DFT results

formula, symmetry, system, method, result
plagionite (Pb5Sb8S17), -, (1 1 2) facet, r2SCAN+rVV10, ionization potential 5.08 eV
NaSbI4, C2/m, -, r2SCAN+rVV10, D_calc 4.67 g/cc; energy relative to competing phases 24 meV atom⁻¹; cohesive energy 2.33 eV/atom